Formula; System; Method; Remark; Parent-crystal energy at the film's strain, referenced to the bulk monoclinic P21/c phase at zero strain [meV per cation]
freestanding ZrO2 membrane with (101) faces and 8 cation layers, derived from the polar oIII polymorph (Pca2_1); polar c axis, -1.5% in-plane biaxial strain, unpassivated, face labels refer to the polarization before relaxation; LDA on r²SCAN+rVV10 geometries; not checked against measurements; 35.7
substrate-free HfO2 film 8 cation layers thick, cut parallel to the (112) plane of the tetragonal P42/nmc crystal; indexing cell 3.6 × 3.6 × 5.2 Å, biaxial strain: -3%, adsorbates: none; LDA on r²SCAN+rVV10 geometries; not checked against measurements; 150.3